First-principles data

With r²SCAN, we obtain for ZnB2O4 in I-42d a bulk modulus of 179 GPa.

With DD-r2SCANH with spin-orbit coupling, we obtain for Ca2PbZrO6 in No. 146 a calculated bandgap of 4.48 eV.

Calculations on the (001) surface of Hf12O23 in No. 1 with r²SCAN (remark: may be polar) yield a γ_surf of 1.53 J/m^2.

Calculations on InGaS2 in R3m with HSE06 yield a calculated minimum direct band gap of 2.39 eV, a calculated energy gap including spin-orbit interaction of 2.37 eV, a density of 3.83 g/cm3 and an energy relative to competing phases of 36 meV/atom.

Calculations on V3Ru2Au2 in No. 139 with r²SCAN yield a formation enthalpy of -0.19 eV/atom.

With HSE06, we obtain for BeInAlSiN4 in Pc a calculated bandgap of 4.30 eV.

Calculations on the (331) surface of Sc2MnRh in No. 225 with r²SCAN yield a γ_surf of 1.41 J/m^2.

With r²SCAN, we obtain for LaY3N4 in P4/nmm a net spin moment of 0.00 μ_B/atom.